We ran DFT (PBE) on PdInAl in #216 and found that its elastic stiffness constant C44 is 23.84 GPa, its Poisson's ratio (Hill) is 0.383, its polycrystalline longitudinal sound velocity is 4.254 km s⁻¹, its transverse elastic wave velocity in the polycrystal is 1.851 km s⁻¹ and its elastic Debye temperature θD is 228.9 K.

When MgHfO3 in P4mm (on the lattice of MgTiO3) is calculated with DFT (PBE), the electron effective mass m* is 0.40 mₑ.

We ran DFT (PBE) on CaMgF₄ in #123 (remark: without LO-TO splitting) and found that its ω_max(Γ) is 426 1/cm.

When CaCd₂As₂ in #164 is calculated with PBEsol+D3(BJ), the hole eff. mass (directional harmonic avg.) is 0.089 mₑ.